Computed values

Within r2SCAN meta-GGA, Ga<sub>2</sub>BAlN<sub>3</sub>P (No. 6) is found to have a formation energy per atom of -0.7 eV atom⁻¹.
Within r2SCAN+D3(BJ), Li2TeO3 (P321) is found to have a formation energy per atom of -1.6 eV atom⁻¹.
Within DFT (PBEsol), Ti<sub>2</sub>AlN (No. 194) is found to have a formation energy per atom of -1.3 eV atom⁻¹.
Zr<sub>2</sub>N (No. 164) was studied in HSE06 hybrid DFT (remark: doubtful: it includes the strain energy of another functional's geometry), where its formation energy per atom equals -1.3 eV atom⁻¹.